CoAsS(100) [Pca2_1]/MoSe2(0001) [P6_3/mmc], lattice match 2
functional: r2SCAN+rVV10
work of interfacial separation: 0.383 J m⁻²
shortest nearest-neighbour distance across the interface: 3.33 Å
dipole-induced potential shift at the interface: 0.0305 eV

BaB2Se6(001) [Cmce]/Ca2PI(0001) [R-3m], lattice match 2
functional: r2SCAN+rVV10
work of interfacial separation: 0.132 J m⁻²
shortest nearest-neighbour distance across the interface: 3.62 Å
dipole-induced potential shift at the interface: 0.118 eV

AlN(10-10) [P6_3mc]/CaSO4(001) [Cmcm]
functional: r2SCAN+rVV10
work of interfacial separation: 0.683 J m⁻²
shortest nearest-neighbour distance across the interface: 1.89 Å
dipole-induced potential shift at the interface: 0.489 eV

P21/c La2SiO5(100) on P-3m1 MgI2(0001)
functional: r2SCAN+rVV10
work of interfacial separation: 0.295 J m⁻²
shortest nearest-neighbour distance across the interface: 3.34 Å
dipole-induced potential shift at the interface: 0.0956 eV